Simulation summary

Task: estimate the PBEsol result for Ta₄TiPt₃ (Cmmm).
Answer: density of states N(E) averaged over approximately E_F ± 0.2 eV 0.738 states/eV per atom

Task: estimate the r²SCAN result for TaMoRuCo5 (Pmm2).
Answer: calculated bandgap 0.00 eV

Q: What does HSE06+D3(BJ) give for C₃₄H₂₀F₄O₂ (P1̄) (at 6 GPa) (remark: doubtful)?
A: The hole effective mass (harmonic mean over directions) is 1.266 mₑ.

Q: What does LDA give for MgPbP2 (I-42d) (+2.4% uniaxial strain along [001])?
A: The strong optical absorption onset E_onset at 10 μm⁻¹ is 1.232 eV, the reflectance R at λ = 589 nm is 35.70 %, the refractive index at 589 nm is 3.280, the k at 589 nm is 1.444, the refractive index at 193 nm is 1.301 and the k at 193 nm is 2.361.

Task: estimate the HSE06 result for NbW₄Mo (C2/m).
Answer: volume per atom 16.0 Å³ per atom

Task: estimate the PET-MAD-S 1.6 (machine-learned potential) result for TiMoCN (R3m).
Answer: stiffness matrix element C44 165.3 GPa, VRH Poisson's ratio 0.301, longitudinal wave speed c_L in a polycrystal 7.976 km/s, polycrystalline shear wave velocity 4.259 km/s and Debye temperature from elastic constants 657.0 K

Task: estimate the PET-OMat-S (machine-learned potential) result for ScAl₃C₃ (P6₃/mmc).
Answer: ΔH_f -0.41 eV/atom

Task: estimate the HLE17 result for Sc2SiO5 (Pnma).
Answer: conduction-band effective mass 2.33 mₑ